Simulation summary

[r2SCAN ΔSCF on r2SCAN+rVV10 geometries] uncovered (110) face of molybdenum, O atom (bonded to H and C, and to Mo of the surface; donating an H bond to O) of intact adsorbed acetylacetone (enol), coverage 0.89 × 10¹⁴ cm⁻² (remark: its lab check passed, but had no case like this): core-level O 1s binding energy (from the Fermi level, calibrated to one measured line) = 532.76 eV
[PBEsol ΔSCF on r2SCAN+rVV10 geometries] HfO₂(-111) (monoclinic, hydroxylated, 2.3 terminal OH nm⁻² + 2.3 bridging OH nm⁻²), surface O atom (bonded to 3 Hf, and to Hf of the adsorbate; 1.3 Å below the adsorbate-free surface's top heavy atom) beside intact adsorbed HfF4, coverage 0.76 × 10¹⁴ cm⁻² (remark: its lab check passed, but had no case like this): core-level O 1s binding energy (from the vacuum level of the adsorbate-free surface, calibrated to one measured line) = 535.41 eV, core-level O 1s binding-energy shift (relative to the substrate's own line) = 0.06 eV
[r2SCAN ΔSCF on r2SCAN+rVV10 geometries] amorphous Al₂O₃ with 7.2 F atoms/nm², O atom (bonded to C, and to Al of the surface) of intact adsorbed acetic acid, coverage 0.90 × 10¹⁴ cm⁻² (remark: its lab check passed, but had no case like this; one small patch, and a learned potential made the glass; the surface is metastable, as it has a lower form): core-level O 1s binding energy (from the vacuum level of the adsorbate-free surface, calibrated to one measured line) = 540.08 eV, core-level O 1s binding-energy shift (relative to the substrate's own line) = 2.36 eV, initial-state part of the O 1s shift (relative to the substrate's own line) = 1.53 eV, final-state (screening) part of the O 1s shift (relative to the substrate's own line) = 0.83 eV
[PBEsol ΔSCF on r2SCAN+rVV10 geometries] dehydrated amorphous SiO₂ surface exposing strained silicon atoms and bearing 1.4 free OH groups per square nanometer, surface O atom (bonded to Si, and to Xe of the adsorbate; 0.8 Å below the adsorbate-free surface's top heavy atom) beside reacted XeF2 (split into FXe (on O) and F (on Si)), coverage 0.69 × 10¹⁴ cm⁻² (remark: its lab check passed, but had no case like this; one small patch, and a learned potential made the glass; the surface is metastable, as it has a lower form; other products may be lower): core-level O 1s binding energy (from the vacuum level of the adsorbate-free surface, calibrated to one measured line) = 537.53 eV, core-level O 1s binding-energy shift (relative to the substrate's own line) = -0.65 eV